We ran a fit to the RPA's screening (on r²SCAN's bands) on YBi$_{3}$(AsO$_{4}$)$_{4}$ [P-4] and found that its inverse screening length is 1.39 Å⁻¹.
When K$_{3}$PtO$_{4}$ [P4/mmm] is calculated with DFT (r2SCAN), the ΔH$_{f}$ is -1.18 eV per atom.
We ran r²SCAN+rVV10 on BaYAc$_{2}$SbTe$_{3}$ [P4/mmm] and found that its specific surface energy of the easiest face in its most favourable termination is 0.44 J/m² and its work function Φ for the most stable facet and termination is 2.23 eV.
We ran hybrid DFT (HSE06) on AgBeAlTe$_{3}$ [P2$_{1}$] and found that its computed energy band gap is 2.49 eV.
When Ba$_{12}$Sr$_{4}$Ca$_{7}$GeMo$_{8}$O$_{48}$ [Cm] is calculated with hybrid DFT (HSE06), the computed energy band gap is 1.67 eV.
We ran DFT-PBEsol on YbPdAuIn [F-43m] and found that its net spin moment is 0.00 μB/atom.
We ran DFT (r2SCAN) on ScMgGe$_{2}$ [Cmcm] and found that its calculated density is 4.56 g/cm³, its ΔE vs. competing phases is 189 meV/atom, its cohesive energy is 3.76 eV per atom and its DOS(E$_{F}$) is 0.34 per eV per atom.
We ran r²SCAN+U+rVV10 on Cs$_{2}$W$_{2}$O$_{7}$(001) surface [Cmce] and found that its E$_{surf}$ is 0.19 J/m².
We ran r²SCAN+D4 on Li3Ag14HBr18 [P31m] and found that its ΔH$_{f}$ is -0.58 eV per atom.
When the (001) surface of CrW2N3 [Cmcm] is calculated with DFT (r2SCAN), the E$_{surf}$ is 1.87 J/m².
We ran DFT (r2SCAN) on NaNi$_{2}$SnTe$_{2}$ [P6$_{3}$/mmc] (remark: the magnetic order is undecided) and found that its largest atom-resolved magnetic moment is 0.66 μB, its saturation magnetization is 0.00 T, its Fermi-level spin polarization magnitude is 0.00 % and its ferromagnetic stabilization energy relative to the lowest competing magnetic order is -0.3 meV per magnetic atom.
When CuAlBPN4 [I-4] is calculated with DFT (r2SCAN), the elastic shear modulus is 162 GPa and the elastic modulus is 405 GPa.